DFT results

(110)-oriented A-site-ordered perovskite Cu₃Fe₄O₁₂Y surface by r2SCAN meta-GGA → surface energy 1.10 J/m2
orthorhombic I₃In₂Tl (Cmcm) by HSE06 hybrid DFT → calculated minimum direct band gap 1.91 eV